Simulation summary

Calculations on ScRuSb₂ [P4/nmm] with r²SCAN yield a shear modulus G of 42.4 GPa, a modulus of elasticity in tension of 110 GPa, a Poisson's ratio (μ) of 0.30, a density of 7.67 g/cm³, a bulk modulus −V(∂P/∂V) of 90.2 GPa and a universal anisotropy index (5G_V/G_R + K_V/K_R − 6) of 0.49. With r²SCAN + spin-orbit coupling, we obtain for RaAc₂PtO₅ [P4/mbm] a VB spin splitting of 0.00 meV, a k-linear spin-splitting coefficient of the valence band of 0.00 eV Å, a conduction-band spin splitting of 0.00 meV and a SOC-induced spin-splitting parameter α (conduction band) of 0.00 eV Å. With r²SCAN+rVV10, we obtain for RbCaZnCl₅ [C2/c] an energy above the convex hull of 17 meV atom⁻¹, a cohesive energy of 3.59 eV atom⁻¹ and a density of 2.63 g/cm³. With r²SCAN, we obtain for the 99Ru Mössbauer spectrum of Sc₃RuSi₃ [C2/m] a Ru IS vs. Ru metal of -0.19 mm/s, a Mössbauer quadrupole coupling of ruthenium of -0.25 mm/s, an EFG tensor eigenvalue V_zz for Ru of -3.17 ×10²¹ V/m² and a (V_xx − V_yy)/V_zz at the Ru site of 0.69.